DFT results

According to r²SCAN, a Ga atom (bonded to 4 O at 1.82 to 1.92 Å) in gallium zinc oxide (amorphous, 2 Ga per 1 Zn) (non-defective cell, melt-quench realization 5) (remark: such values missed their lab check; a learned potential made the glass; the sign means little, as η is near 1) has a quadrupole coupling C_Q of ⁷¹Ga of -20.9 MHz and a field-gradient asymmetry η of 0.92.